- otherwise H-saturated Si(110), reaction Ge2H6(g) → GeH3* + GeH3* (dissociative adsorption) at two top atoms that surface each other across a trough (bare Si and bare Si), 1.25 nm² supercell: r2SCAN+rVV10 zero-point correction to the adsorption energy before reaction 0.01 eV, zero-point correction to the reaction energy (from the separated reactants to the product) 0.06 eV
- OH-terminated amorphous SiO2 (4.1 OH nm⁻²), etch step (*O)3Si(OH) + HCOOH(g) → (*O)2Si(OCHO)(OH) + *OH (HCOOH breaking the Si-O back bond), Si site with initial Si-O bond lengths of 1.59, 1.62, 1.64 and 1.65 Å, cleavage of the 1.62 Å bond, 1.45 nm² surface cell: r2SCAN+rVV10 (remark: one patch of a glass that a learned potential made; one site of one small amorphous model; the surface is metastable, as it has a lower form) zero-point correction to the adsorption energy before reaction 0.05 eV, zero-point correction to the reaction energy (from the separated reactants to the product) 0.01 eV